Simulation summary

Compound; Space group; System; Method; Remark; Average in-plane normal stress (+ tensile, − compressive) [GPa]
zinc-blende ZnS; F-43m; +3% biaxial strain in the (001) plane, other dimensions held; PBEsol; doubtful; 4.371